BiSnSbTe4, neutral vacant tellurium site (next to 3 Sb and 3 Sn) in a sheet, simulation box of 28 atoms by PBE+D3 -> electron affinity 4.07 eV
MoW2Si6(001) (C222, #21), 6.6 Å thick layer by DFT-PBE -> work function 4.27 eV
HfZrO4 (HZO) (Pc, #7), neutral vacant zirconium site, simulation box of 24 atoms by TPSS -> net spin moment of the cell 2.054 μB, largest spin moment on one atom 0.488 μB
CrHf2N3 (P-3m1, #164), zirconium on the hafnium site, Zr doping level: 12.5% by DFT-PBE -> lattice constant a 3.171 Å, lattice constant c 7.408 Å, mean distance from the doped site to its 6 nearest neighbours 2.277 Å, change in volume per atom 0.305 %